Calculations on a freestanding 5.06-nm-thick (110)-oriented thin film of NiAl intermetallic (space group Pm-3m) (25 atomic layers thick, [001] transport at 300 K, states projected onto atom-centered spheres) with r²SCAN yield a fraction of the ballistic conductance carried by layer 13 from the top (Al/Ni) of 3.9 %.

With r²SCAN, we obtain for an O atom (bonded to 3 Ga at 1.88 to 1.91 Å) (the higher in coupling of 2 such) in amorphous In-Ga oxide (In:Ga = 1:5) (defect-free, quenched sample 5) (remark: such values missed their lab check; a learned potential made the glass) an electric quadrupole coupling constant C_Q of the O-17 nucleus of 6.54 MHz and an EFG tensor asymmetry of 0.21.

With r2SCAN on HSE06 geometries, we obtain for Si on Hf's site next to Sn on Hf's site in monoclinic HfO2 (space group P21/c) (charge -1, spin 1/2, about C1 symmetry, nucleus: O with 2 Hf at 2.04 to 2.06 Å and 1 Sn at 2.16 Å, 2.16 Å from the atom with the most spin) (remark: this charge is never the stable one; in a test radical the isotropic part was over 25% off the all-electron value) an isotropic hyperfine interaction with the oxygen-17 nucleus of -30.5 MHz and a ¹⁷O anisotropic HFCC A_aniso (A∥ = A_iso + 2A_aniso) of -8.05 MHz.

Calculations on Be on Ga's site next to Hf on Ga's site in β-Ga2O3 (space group C2/m) (in its lowest form at each charge) with r²SCAN (remark: its two charges lie on unlike sites or axes; one charge would lose its carrier to a band; not checked against measurements) yield a (+/0) thermodynamic transition level above the valence band edge of -0.08 eV, a pressure coefficient of the (+1/0) charge transition level with respect to the valence band edge of -11 meV/GPa and a d(EC − ET)/dp, +1/0 level of 56 meV/GPa.

Calculations on the reaction Co(Me-amd)2* → Co(CH3NC(CH2)NCH3)(Me-amd)* + H* on Si-terminated CoSi2(111) precovered with 2.7 N(CH3)2 per nm² (1.49 nm² cell, Me-amd: N,N'-dimethylacetamidinate) with rev-vdW-DF2 yield a r(C···H) of the scissile bond in the transition structure of 1.39 Å, an absolute value of the transition-state imaginary frequency, frozen slab of 970 cm^-1, a net Bader charge on the adsorbate in the activated complex of -2.02 e and a ZPE(TS) − ZPE(reactant state) of -0.20 eV.

With HSE06 on r2SCAN geometries, we obtain for an O atom (bonded to 1 In and 2 Ga; 3.24 Å from the defect) at an O vacancy (charge 0; the missing O was bonded to 1 In and 2 Ga; nearest metals Ga at 1.7 Å, In at 1.8 Å, Ga at 2.4 Å, Ga at 3.4 Å and Ga at 3.4 Å) in indium gallium oxide (amorphous, 1 In per 2 Ga) (remark: such values missed their lab check; a learned potential made the glass; it may ionize in a larger cell) an electric quadrupole coupling constant C_Q of the O-17 nucleus of 4.36 MHz.

With RPBE//r2SCAN+rVV10, we obtain for the reaction Hf(OiPr)2* + F* + iPrOH(g) → Hf(OiPr)3* + HF(g) at a top Hf atom (originally bonded to 6 F) on HfF4(100) (1.52 nm² cell) (remark: not checked against measurements; a state may be metastable) a ΔE_uptake of the ligand of 1.64 eV.

Calculations on the surface reaction NH3* → NH2* + H* over Mo(321) in the presence of 1.8 adsorbed acac groups per nm² (1.67 nm² cell, acac: acetylacetonate) with RPBE//rev-vdW-DF2 (remark: the layer has a lower arrangement that the search missed; the clean surface's cell may differ in width) yield a transition-state energy relative to that on the clean surface, both referenced to the gas phase of 0.18 eV.

Calculations on a Ru monomer at a close-packed step on Au(100) with transition-state theory on r2SCAN+rVV10 (remark: this method missed its lab check on barriers; the adatom is metastable, as it's lower once it enters or rearranges the surface) yield a periphery-diffusion hopping rate per path along the foot of the step at 25 °C of 1300 s⁻¹, a periphery-diffusion hopping rate per path along the foot of the step at 100 °C of 100000 s⁻¹, a periphery-diffusion hopping rate per path along the foot of the step at 250 °C of 1.6e+07 s⁻¹ and a periphery-diffusion hopping rate per path along the foot of the step at 400 °C of 2.6e+08 s⁻¹.

Calculations on the product complex of the gas-phase protolysis WOF3I + HI → WOF2I2 + HF (singlet) with ωB97X-D3(BJ) yield a r(H–F) for the bond made in the reaction of 0.94 Å and a Mayer bond order of the new H–F bond made by the reaction of 0.89.

Calculations on the reaction Si-C + HBr → Si-Br + H-C of one molecule with one Si-C bond in a-SiOC (9 at.% C, H-free, Si42C10O64 supercell) (for cleavage of one typical Si–C bond of length 1.85 Å, Si center bound to 3 O and 1 C, departing C bound to 4 Si, angles at C of 106°, 114° and 122° to the bond) with transition-state theory on r2SCAN+rVV10 (remark: not checked against measurements; the glass is a bond-switching model; the highest of 3 saddles; rough, as the saddle's unstable mode wasn't resolved; a higher saddle may lie on the way; the search may have missed a lower form; no tunnelling or back reaction) yield a log10 of the attempt frequency in s⁻¹ at 900 °C, including the zero-point energy factor of 10.7.

With BEEF-vdW on rescaled rev-vdW-DF2 geometries, we obtain for a layer of atomic H on the Si/Ti-terminated C54-TiSi2(131) surface (axes a < b < c, 9.5 H atoms/nm²) (remark: the same calculation in rev-vdW-DF2 missed its lab check on pure metals) a mean adsorption energy per H atom relative to gaseous ½ H2, negative if exothermic of -0.08 eV.

With PBE0-D3(BJ)//ωB97X-D3(BJ), we obtain for the reactant-side complex (gas-phase protolysis, Ta(NH2)3I2 + NH3 → Ta(NH2)4I + HI) (2S+1 = 1) (remark: not checked against measurements) an enthalpy at 298 K with respect to the infinitely separated reactants of -90.0 kJ/mol.

With r2SCAN+rVV10, we obtain for S on O's site near the interface of amorphous HfO2 on monolayer MoS2 (0.9 Å into the amorphous HfO2 from interface 2, at a site bonded to 3 Hf, Fermi level at the VBM of monolayer MoS2, against orthorhombic S8 and O2 molecules) (remark: one site in one model; includes a wider rearrangement of the stack; not checked against measurements) a formation energy of the +1 charge state of 1.90 eV.

Calculations on OH⁻-induced rupture of the Si-O linkage in the SiH2(GeH3)-OH cluster (a model of SiGe) in aqueous solution (3 added explicit waters, c(etchant) = 1 mol/L, along the associative path) with DLPNO-CCSD(T)/CBS//B3LYP-D4 plus ωB97M-V/SMD solvation (remark: this method missed its lab check) yield a Δ‡G at 25 °C (greatest increase from the reactants or any preceding local minimum) of 65.5 kJ/mol and a log10 of the Eyring rate constant per bond (s⁻¹) at 25 °C and 1 M etchant of 1.3.

With RPBE on r2SCAN+rVV10 geometries, we obtain for the Al(001)/P4mm-PbZr0.5Ti0.5O3(001)/Al(001) junction in short circuit (16 cation planes thick, ending in (Zr,Ti)O2 below and PbO above, ordered alloy, fcc Al strained to fit the film, abrupt single-domain model, polarized away from the top interface) (remark: not checked against measurements) an out-of-plane internal field E_int in the film (positive if parallel to the polarization) of -1.8 MV/cm.

Calculations on a Si dangling bond (backed by two Si and one O) with added F near the interface of Al-doped HfO2/SiO2 on Si(001) (in the silicon layer, 0.5 Å away from interface 4 with SiO2, bottom (001) face) with r²SCAN (remark: one site in one model; shallow levels aren't counted; a lower structure may be missing) yield an equilibrium charge state for any Fermi level position in the Si gap of 0.00 e.

Calculations on AlBr2Cl* → AlBrCl* + Br* over the clean Al-terminated D023-ZrAl3(110) surface with r2SCAN+rVV10//rev-vdW-DF2 (remark: this method puts whole depositions too far uphill) yield an energy change of the surface reaction, each species adsorbed on its own of -0.08 eV.

With harmonic transition-state theory on RPBE//rev-vdW-DF2, we obtain for the reaction WOCl4* → WOCl3* + Cl* on Si-terminated tetragonal WSi2(112) precovered with 3.2 N(CH3)2 per nm² (1.24 nm² cell) (remark: the layer rearranges into a higher form than its reference, and a lower one may exist; may be too fast, as any rise to the separated fragments isn't counted; the reactant is unbound in this method, so this means little) a log10 kf(200 °C) in s⁻¹ of 1.9, a log10 kf(300 °C) in s⁻¹ of 3.8 and a log10 kf(400 °C) in s⁻¹ of 5.1.

Calculations on the gas-phase dissociative ionization e⁻ + MnCp(CO)(OH2) → Mn(CO)(OH2)⁺ + Cp + 2 e⁻ with B2GP-PLYP-D3(BJ)//ωB97X-D3(BJ) (remark: not checked against measurements; a ground state's spin is unsure; spin-contaminated) yield a thermodynamic threshold (T = 0 K) of 8.91 eV.

Calculations on Mg substituting for Hf at the 180° domain wall on (100) in ferroelectric orthorhombic (Pca2_1) HfO2 (reversed tetragonal distortion with in-register polar layers, q = -2, site (0, 0, 0) of the nonpolar parent cell, 51 Å² of wall per defect, wall motion via oxygen crossing the cation plane) with r2SCAN+rVV10 (remark: not checked against measurements) yield a domain-wall propagation barrier in the absence of the defect, at equal wall area of 0.097 eV.

With PBEsol on HSE06 geometries, we obtain for beryllium on the gallium site complexed with manganese on the gallium site in wurtzite GaN (space group P63mc) (charge +1, spin 1, about Cs symmetry, nucleus: Ga with 4 N at 1.93 to 2.03 Å, 3.22 Å from the atom with the most spin, mean of 2 alike) a ⁶⁹Ga nuclear quadrupole coupling eQV_zz/h of 21.8 MHz and a net spin within the atom's Voronoi cell of 0.008 electrons.

With r²SCAN, we obtain for an O atom (bonded to 2 Ga and 1 Zn; 3.65 Å from the defect) at interstitial H (charge -1; as H on metal; nearest metals Ga at 1.6 Å, Ga at 2.3 Å, Ga at 2.6 Å, Ga at 3.0 Å and Ga at 3.2 Å) in amorphous Ga-Zn oxide (Ga:Zn = 5:1) (remark: such values missed their lab check; a learned potential made the glass; usually not the lowest form at this charge) an electric quadrupole coupling constant C_Q of the O-17 nucleus of -5.54 MHz and an EFG tensor asymmetry of 0.70.

Calculations on the etch step (*AsH)(*Br)2GaBr → the surface without it + GaBr3(g) (GaBr3 leaving; once the site has reacted with 3 HBr) on bare GaAs(110) (1.35 nm² cell) with r2SCAN+rVV10 yield a ZPVE correction to the reaction energy with the products desorbed and separated of -0.02 eV.

With harmonic transition-state theory on rev-vdW-DF2, we obtain for the reaction AlCl3* → AlCl2* + Cl* on Al/Ir-terminated IrAl(110) precovered with 9.8 F per nm² (1.02 nm² cell) (remark: this method missed its lab check on clean surfaces' barriers; the surface itself rearranges; the layer rearranges into a lower form than its reference; an adsorbed state may be short-lived; it may split as it lands; the layer has a lower arrangement that the search missed; counts from the reactant's rearranged layer; the search may have missed a lower arrangement of the layer; may include a further rebuilding of the surface; may be too fast, as any rise to the separated fragments isn't counted) a log10 kf(200 °C) in s⁻¹ of 11.8, a log10 kf(300 °C) in s⁻¹ of 12.0 and a log10 kf(400 °C) in s⁻¹ of 12.1.

Calculations on an ordered monolayer of the phosphonic acid C12H27O3P (R-PO(OH)2 → RPO3H* + H*, R = dodecyl, H* on a surface anion) on clean rutile GeO2(110) with BEEF-vdW on rev-vdW-DF2 geometries (remark: not checked against measurements; sensitive to the slab's thickness; a small difference, which magnifies errors; at one density or more, not every molecule is bonded to the surface; at one density or more, a proton has passed between the heads, so the equation gives their average form) yield a reaction energy per additional molecule as coverage goes from 3.74 to 4.20 nm⁻² (negative if favourable) of -2.3 eV.

With binary-encounter-Bethe (BEB) theory on G0W0 levels//ωB97X-D3(BJ), we obtain for gaseous VH2 (name: vanadium dihydride) (remark: not checked against measurements) a peak total electron-impact ionisation cross-section of 5.83 Å² and an electron energy E_max at peak ionization cross section of 66 eV.

Calculations on an O atom (neighbours Ga at 1.97 Å (which has 6 O), In at 2.10 Å (5 O), In at 2.11 Å (4 O); 3.18 Å from the defect) at an O vacancy with one H 3.1 Å away (charge 0; as H on metal; the missing O was bonded to 1 In, 1 Ga and 2 Zn; the metals nearest to the vacant site are Zn at 1.9 Å, In at 2.2 Å, In at 2.4 Å, Ga at 2.7 Å and Ga at 3.4 Å) in In-Ga-Zn oxide (amorphous, 4:2:3 metal atomic ratio) with LAK on r2SCAN geometries (remark: a learned potential made the glass; it may ionize in a larger cell; this form is never the stable one in HSE06) yield a s-like net spin within the atom's PAW radius of 0.008 electrons and a p-electron spin moment of the atom within its PAW sphere of 0.055 electrons.

With HSE, we obtain for a germanium vacancy close to the Ge(001)/SiO2 interface (0.8 Å into the Ge from interface 1, at a site bonded to 2 Ge + 2 O) (remark: one site in one model; shallow levels aren't counted; the defect moves or rebonds away from this site; includes a wider rearrangement of the stack; the carrier is trapped on other atoms nearby) a stable charge state q for EF = EV (Ge) of 0.00 e and a stable defect charge at the n-type limit of the Ge gap (EF = E_CBM) of -3 e.

With G0W0@ωB97X-D3(BJ)//ωB97X-D3(BJ), we obtain for gaseous CrO2(OH)(OtBu) (name: (tert-butoxo)(hydroxo)dioxochromium) (remark: not checked against measurements) an ionization energy of occupied level 13, counted from the highest, degenerate levels grouped of 14.5 eV, an ionization energy of occupied level 14, counted from the highest, degenerate levels grouped of 14.8 eV, an ionization energy of occupied level 15, counted from the highest, degenerate levels grouped of 15.8 eV, an ionization energy of occupied level 16, counted from the highest, degenerate levels grouped of 16.0 eV, an ionization energy of occupied level 17, counted from the highest, degenerate levels grouped of 16.6 eV and an ionization energy of occupied level 18, counted from the highest, degenerate levels grouped of 17.2 eV.

Calculations on an O atom (bonded to 2 In and 1 Ga; 2.77 Å from the defect) at an O vacancy holding one H (charge +1; as H on metal; the missing O was bonded to 4 In; nearest metals In at 2.1 Å, In at 2.3 Å, In at 2.5 Å, In at 2.6 Å and Ga at 3.3 Å) in amorphous In-Ga-Zn oxide (In:Ga:Zn = 4:1:1) with r²SCAN (remark: such values missed their lab check; a learned potential made the glass) yield an electric quadrupole coupling constant C_Q of the O-17 nucleus of 5.66 MHz and an EFG tensor asymmetry of 0.21.

Calculations on the etch step (*O)2SiCl2 + HCl(g) + H2O(g) → (*O)SiCl3 + *OH + H2O(g) (HCl breaking the Si-O back bond, with H2O as the proton's relay) on (0001)-oriented α-quartz (SiO2) with 9.7 × 10¹⁴ geminal surface hydroxyls per cm² (simulation cell of 1.44 nm²) with rev-vdW-DF2//r2SCAN+rVV10 (remark: not checked against measurements; a proton is already shared or passed in the adsorbed state) yield a combined adsorption energy E_ads of both molecules in the pre-reaction complex (negative if favourable) of -0.95 eV.